DFT results

Ti5Rh6Al in Immm, orthorhombic by r2SCAN → 3d orbital population per Ti atom (occupied states) 2.7, DOS-weighted average of E − EF over occupied Ti 3d states -2.46 eV, 4d orbital population per Rh atom (occupied states) 8.3, DOS-weighted average of E − EF over occupied Rh 4d states -3.29 eV, 3p orbital population per Al atom (occupied states) 2.3, DOS-weighted average of E − EF over occupied Al 3p states -3.79 eV
AuIn8Bi2 in C2/m, monoclinic by r2SCAN → 6s orbital population per Bi atom (occupied states) 1.8, DOS-weighted average of E − EF over occupied Bi 6s states -10.72 eV, 6p orbital population per Bi atom (occupied states) 3.1, DOS-weighted average of E − EF over occupied Bi 6p states -2.64 eV
V2MnNi9 in P4/mmm by r2SCAN → 3d orbital population per V atom (occupied states) 3.9, DOS-weighted average of E − EF over occupied V 3d states -3.04 eV, 3d orbital population per Mn atom (occupied states) 5.6, DOS-weighted average of E − EF over occupied Mn 3d states -2.97 eV, 3d orbital population per Ni atom (occupied states) 8.8, DOS-weighted average of E − EF over occupied Ni 3d states -2.44 eV
Cu2P7 in C2/m, monoclinic by r2SCAN → C46 -8.1 GPa